According to r²SCAN, Zn4B6O12Te (I-43m) (300 K) has a phonon frequency at 50% of cumulative κ_lat (grain size 100 nm) of 128 cm^-1 and a phonon frequency at 90% of cumulative κ_lat (grain size 100 nm) of 606 cm^-1. At the r²SCAN level, Er3Al5O12 (Ia-3d) (at 300 K) shows a phonon frequency at 50% of cumulative κ_lat (grain size 100 nm) of 67 cm^-1 and a phonon frequency at 90% of cumulative κ_lat (grain size 100 nm) of 353 cm^-1.